DFT results

When Ge₂SbGaTe₅ (space group P3m1) (+1.5% equibiaxial strain in (0001)) is calculated with rev-vdW-DF2, the atomic volume is 29 Å³/atom.
When TiO2 (space group P3221) is calculated with PBE+U (remark: without LO-TO splitting), the highest optical phonon frequency at Γ is 939 cm-1. When TiO2 (rutile, P42/mnm) is measured, the highest zone-centre phonon is 826 cm⁻¹ (B2g, highest Raman-active mode).
We ran GGA-PBEsol on TiZrSi₄ (space group F222) (+3% strain along the [001] axis, no transverse cell relaxation) and found that its mean nearest-neighbor separation is 2.641 angstrom, its shortest Ti–neighbor distance in the first coordination shell is 2.672 angstrom and its longest Ti bond length in the first coordination shell is 2.885 angstrom.
When HfCo₂BaO₆ (space group R3̄c) is calculated with PBE+U, the length of lattice vector a is 5.572 angstrom and the unit-cell parameter c is 35.30 angstrom.
When Zr₂BiKSe₆ (space group P4/mmm) is calculated with MACE-MPA-0 (machine-learned potential), the lowest zone-center optical phonon frequency (negative if imaginary) is -75.73 cm-1.
When zirconium(IV) silicate (space group F4̄3m) is calculated with GGA-PBE, the mass density is 2.135 g cm⁻³ and the mean nearest-neighbor separation is 1.689 angstrom. As measured, ZrSiO4 (phase not stated) has a density of 4.56 g/cm³.
We ran DFT-LDA on ReSnO₅ (space group Amm2) and found that its highest spin magnetic moment among all atomic sites is 0.004 μB.
When InCuO₃ (space group R3m) (-0.8% axial strain in the [0001] direction) is calculated with GGA-PBEsol, the DOS within ~0.2 eV of E_F is 0.369 states/eV per atom, the strain energy is 0.322 meV per atom and the uniaxial stress σ (positive in tension) is -1.284 GPa.